First-principles data

Calculations on gaseous Os2(C5H4Me)2(CO)4 (from the crystal with space group P21/c, 2 formula units per primitive cell, hypothetical packing copied from the Ru analogue) with rev-vdW-DF2 yield a dipole moment of 0.03 D, a lowest harmonic wavenumber of 21 cm-1, a mean Os-C bond length of 2.184 Å and a mean bridged Os-Os distance of 2.762 Å.